First-principles data

[PBEsol with a finer k-mesh on r2SCAN+rVV10 geometries] ferroelectric Pca2_1 Hf₀.₅Zr₀.₅O₂(001) film sandwiched between Ta-terminated TaN(111) electrodes under short-circuit conditions, 8-cation-layer single-domain film, chemically ordered alloy, rock-salt TaN electrodes strained to match it, abrupt interfaces, polarization relative to cubic fluorite, N-enriched top interface (1/2 atom added per outermost cation), polarized toward the top electrode (remark: not checked against measurements; an electrode reconstructed; the film became distorted at an interface; an electrode reconstructed in the reference capacitor; includes any change in the interface's reconstruction): nitridation energy of the stoichiometric interface (relative to N₂ at 0 K, uncorrected) = -3.05 eV per N added